Crystal  Space group  Case  Functional  Remark  Result
Ba2CaMoO6  #12  (010) face, 8.8 Å slab  SevenNet-l3i5 (machine-learned potential)  -  surface energy γ 0.87 J/m²
Au2HfZn  #225  -  DFT-r2SCAN  -  heat of formation -0.46 eV/atom
MnNi2S6  #12  sheet, 1-layer  DFT-HSE06  -  net magnetic moment μ 0.33 μB per atom
kotulskite (PdTe)  #194  neutral palladium monovacancy (VPd), 32 atoms/cell  OFR2  -  N(E) within ~0.4 eV of EF 0.546 states/eV per atom
Al3Nb4  #65  tin-for-aluminum substitution (SnAl), substitution level 1/12  DFT-HSE06  -  N(E) within ~0.4 eV of EF 0.629 states/eV per atom
Zr3Pd5  P4/mmm  (110) surface, 7.3 Å film  PET-MAD-S 1.6 (machine-learned potential)  -  surface energy γ 1.58 J/m²
Cl6HgInTl  #149  neutral lithium at an interstitial site (Li_i), 27 atoms/cell  TASK  doubtful  total magnetization of the cell 1.002 μ_B; maximum spin magnetic moment on a single atom 0.168 μ_B
CsSe2Tl  #140  -  PET-MAD-S 1.6 (machine-learned potential)  -  G_VRH 12.00 GPa; VRH Young's modulus 30.12 GPa; second-order elastic constant C11 36.85 GPa; second-order elastic constant C12 9.16 GPa; second-order elastic constant C13 7.89 GPa; second-order elastic constant C33 65.93 GPa
IrTiZr  #12  -  DFT-PBEsol  doubtful: it relaxed to a cell whose proportions differ from the given one's by over 8%  N(E) within ~0.4 eV of EF 0.799 states/eV per atom
BRh3Zr  #221  copper-for-rhodium substitution (CuRh), substitution level 1/24  TM  doubtful: it includes the strain energy of another functional's geometry  substitution energy 2.07 eV
CaI3Tl  #11  sheet, 1-layer  SOGGA  -  CBM depth below vacuum 2.67 eV
CoGeW  #189  (10-10) face, 20.7 Å slab  r2SCAN+rVV10  -  net magnetic moment μ 0.52 μB per atom
FeGaMn  #107  nickel-for-iron substitution (NiFe), 20% Ni substitution  BEEF-vdW  doubtful  N(E) within ~0.4 eV of EF 0.867 states/eV per atom; spin polarization near EF 18.69 %; total magnetization of the cell 3.33 μ_B; maximum spin magnetic moment on a single atom 1.375 μ_B
RuTa6V  #139  molybdenum-for-vanadium substitution (Mo_V), substitution level 1/4  HISS  -  N(E) within ~0.4 eV of EF 0.684 states/eV per atom
CoFe6Mn  #139  neutral cobalt monovacancy (VCo), 32 atoms per supercell, pure elements as reference  DFT-PBEsol  -  energy of formation 2.36 eV
Ag4Cu5  #12  -  PET-OMat-S (machine-learned potential)  -  volume per atom 14.5 A^3/atom
TbRh3B  Pm-3m  neutral Tb vacancy, 35-atom cell, from the pure elements  PET-OMat-S (machine-learned potential)  -  energy of formation 6.05 eV
CsMgAgS2  Cmme  neutral S-on-Ag antisite, 30-atom cell  DFT-HSE06  -  theoretical largest energy gap near the Fermi level 2.242 eV; theoretical HOMO-LUMO gap 1.024 eV; total magnetization of the cell 1 μ_B; maximum spin magnetic moment on a single atom 0.334 μ_B
C4HfSiTi2  #156  (11-20) face, 8.4 Å slab  HISS  doubtful: it includes the strain energy of another functional's geometry  surface energy γ 1.95 J/m²
Ca2Ni3AlSi4  P-4m2  Tl substituting for Al, 1 in 4  DFT-r2SCAN  -  N(E) within ~0.4 eV of EF 0.382 states/eV per atom
AgCuGeTe4Zn  #82  -  DFT-PBEsol  -  N(E) within ~0.4 eV of EF 0.199 states/eV per atom
BaAu2InBi  I-4m2  (100) surface, 9.4 Å film  DFT-r2SCAN  -  surface energy γ 0.58 J/m²
Se3SrZr  #62  -  DFT-HSE06  -  a 9.014 angstrom; cell parameter along the b axis 3.977 angstrom; lattice constant c 14.55 angstrom; crystallographic density Dx 5.295 g/cm3; ⟨dNN⟩ 2.751 angstrom; minimum distance between any two atoms 2.578 angstrom
Se3SiTl2  #2  -  MACE-MPA-0 (machine-learned potential)  -  heat of formation -0.50 eV/atom